First-principles data

r²SCAN run on NaCaBi [P-62m], (11-21) surface (remark: may be polar) finished: E_surf = 0.54 J/m2
r2SCAN+rVV10 run on In2Se3 [Cc], (100) face (remark: may be polar) finished: E_surf = 0.59 J/m2
r2SCAN+rVV10 run on CaZn2P2 [P-3m1], (10-11) face finished: E_surf = 0.71 J/m2
r2SCAN+rVV10 run on ordered Mg0.75Cd0.25Se [P-43m], (331) face finished: E_surf = 0.74 J/m2
r²SCAN run on GaMo4Te4Se4 [F-43m], (100) face finished: E_surf = 0.32 J/m2
r²SCAN run on CuV2O6 [P-1], (011) surface (remark: perhaps lowered by a distortion) finished: E_surf = 0.49 J/m2
GGA-PBEsol run on MgCrFe2B4 [Pmmm], (001) surface finished: E_surf = 1.69 J/m2
LDA run on Mo5Cr11 [Pm], (101) face, nonmagnetic calculation finished: E_surf = 3.33 J/m2
r²SCAN run on CaGa4O7 [C2/c], (100) surface finished: E_surf = 1.22 J/m2
r²SCAN run on ThNbSi3 [P63/mmc], (11-20) face finished: E_surf = 1.74 J/m2
r2SCAN+rVV10 run on Cs2HgTe [Fm-3m], (110) face finished: E_surf = 0.27 J/m2
r²SCAN run on BaAl3Si [I4mm], (110) face finished: E_surf = 0.80 J/m2